DFT results

| compound | space group | system | functional | remark | highest optical phonon frequency at Γ [cm^-1] |
|---|---|---|---|---|---|
| ordered GaP0.2As0.8 | I-4m2, tetragonal | - | r²SCAN | without LO-TO splitting | 357 |
| lanthanum tantalum arsenide LaTaAs2 | R-3m, rhombohedral | - | GGA-PBEsol | without LO-TO splitting | 219 |
| potassium rhodium selenide KRhSe2 | R3m, rhombohedral | - | GGA-PBEsol | without LO-TO splitting | 237 |
| lanthanum indium silver sulfide LaIn4AgS8 | R3m, rhombohedral | - | GGA-PBEsol | without LO-TO splitting | 338 |
| cadmium tin iodide CdSn2I6 | C2/m, monoclinic | under uniaxial strain of +0.5% in the [100] direction | rVV10 | without LO-TO splitting | 132 |
| NaRb3H4Po4 | Imm2, orthorhombic | - | PET-MAD-S 1.6 (machine-learned potential) | without LO-TO splitting | 4329 |
| Ta5Pd2 intermetallic | I4/mmm, tetragonal | (001) biaxial strain, ε = +2.4% | MACE-MPA-0 (machine-learned potential) | without LO-TO splitting | 145 |
| In2KClBr2 | I4/mmm, tetragonal | - | r²SCAN | without LO-TO splitting | 137 |
| lead germanide Pb3Ge4 | R-3m, rhombohedral | - | GGA-PBEsol | without LO-TO splitting | 235 |
| Cu2Y2Zn2As3P | Cm, monoclinic | - | GAM | without LO-TO splitting | 258 |
| GaIn3N2As2 | Cm, monoclinic | (010) biaxial strain, ε = -1% | GAM | without LO-TO splitting | 480 |
| GaAl2P2Sb | Imm2 | - | r²SCAN | without LO-TO splitting | 416 |